DFT results

RPBE predicts that a single Ru adatom on one layer of pseudomorphic Pd on Cu(100) (remark: the same calculation in r2SCAN+rVV10 missed its lab check on metal adatoms; the adatom is metastable, as it's lower once it enters or rearranges the surface; the adatom is partly embedded, or the surface buckles under it; the added element's arrangement is assumed) has an energy change on adsorbing an isolated atom on the surface (negative if bound) of -3.571 eV. r²SCAN+rVV10 gives an isolated Ru adatom on Ru(0001) with 0.25 ML of Si substituted into the surface layer (remark: this method missed its lab check on metal adatoms; the slab's magnetism may be an artefact; the added element's arrangement is assumed) an energy change on adsorbing an isolated atom on the surface (negative if bound) of -5.323 eV. PBEsol predicts that a Sb adatom on Mo(110) (remark: not checked against measurements) has an energy change on adsorbing an isolated atom on the surface (negative if bound) of -5.029 eV.